Computed values

PET-OMat-S (machine-learned potential) run on Cu7Si (Fm-3m), V_Cu (q = 0) defect (next to 10 Cu and 2 Si), Si-rich limit, 32-atom supercell finished: defect formation energy = 0.78 eV
optPBE-vdW run on NbMo3C2N2 (P-6m2), neutral Nb-on-Mo antisite (next to 3 C and 3 N), 32-atom cell, from the pure elements (remark: doubtful: it includes the strain energy of another functional's geometry) finished: defect formation energy = -0.80 eV
PET-OMat-S (machine-learned potential) run on Hf3RhCo2Al3 (P31m), Al_Co (q = 0) defect, relative to the pure elements, supercell of 27 atoms finished: defect formation energy = 0.53 eV
N12 run on KHBr2 (P63/mmc), H_i (q = 0) defect, relative to the pure elements, supercell of 32 atoms (remark: doubtful: it includes the strain energy of another functional's geometry) finished: defect formation energy = 1.49 eV